Calculated properties

HSE06 predicts that CsCN (cesium cyanide) [#160] has a formation energy per atom of -0.30 eV/atom. In experiments on CsCN (Pm-3m), the formation enthalpy is -27 kcal/mol (298 K). PBEsol predicts that InSnCu2 [#187] (1 + 1 superlattice) has a formation energy per atom of -0.03 eV/atom. PBEsol gives MnCdSe2 [#164] (1 + 1 superlattice) a formation energy per atom of -0.34 eV/atom. HSE06 gives YNiPtB2C [#67] (1 + 1 superlattice) a formation energy per atom of -0.62 eV/atom.